compound	symmetry	functional	result
Cs₂CdVBr₆	Fm3̄m	r2SCAN+U+rVV10 shifted to the HSE06 gap	coefficient of direct absorption for 589 nm light 0.00 per μm; theoretical maximum power conversion efficiency of a 0.5 μm thick solar cell from direct absorption 0.7 %
Y₂CuSe₄	P2₁/m	r²SCAN	mean atomic volume 22 A^3/atom